Within SCAN, monoclinic Mg₃Be₃NiO₈ (C2/m, no. 12) (remark: doubtful: the cell and its end members may not have kept one structure) is found to have a mixing enthalpy with respect to Fm3̄m Mg₆NiO₈ and Fm3̄m Be₆NiO₈ of 104.8 meV/atom.